Q: What does DFT-LDA give for tetragonal Ni2As (No. 129) (at the lattice parameters of Cu2As)?
A: The DOS within ~0.2 eV of EF is 1.013 states/eV per atom.